{"formula": "intermetallic HfAgAu7", "sg": "Fmm2", "xc": "DFT-PBEsol", "E_f [eV/atom]": -0.2}